r2SCAN, for one domain at 0 K run on MgZnO₂ [Pmc2₁] finished: magnitude of the longitudinal piezoelectric coefficient d_33 along c = 15.5 pC/N
AMSET without the carriers' screening of phonons (r2SCAN's bands fitted to HSE06's, with spin-orbit coupling) run on Na₂InAlSn₄ [Cc], temperature: 900, bands: hse06, carriers: electrons, doping: 19 finished: AMSET thermopower at n = 10¹⁹ cm⁻³ and T = 900 K = -392 μV K⁻¹, maximum n-type power factor at 900 K (AMSET) = 42.2 μW/(cm K²), AMSET power factor at 900 K and optimal electron doping along the most favourable axis = 47.3 μW/(cm K²), thermoelectric power factor (PF) anisotropy ratio, best/worst axis, with electron doping optimised for the best axis (AMSET, T = 900 K) = 1.3, maximum n-type thermoelectric figure of merit at 900 K for an assumed κ_L = 1.79